* rhombohedral BaSrBiVO6 (space group R3, No. 146): PBEsol mh* (harmonic average over directions) 0.862 mₑ
* PbSn2ZnS4 (space group Cm), +3% biaxial strain in the (100) plane: PBEsol (remark: without LO-TO splitting) top zone-centre optical mode 309 cm⁻¹
* V5Si (space group Cmmm), at 3 GPa: r2SCAN minimum optical phonon frequency ω_min at the Γ point (imaginary modes negative) 147.5 cm⁻¹
* cubic PtCu2Al (space group F-43m, No. 216): PBEsol electronic density of states near the Fermi level (within about 0.2 eV) 0.318 states/eV per atom, average vF 10.09 10⁵ m/s, elastic stiffness c11 174.7 GPa, elastic stiffness c12 186.8 GPa, elastic stiffness c44 97.14 GPa, Drude ħω_p (rms average over x, y and z) 8.188 eV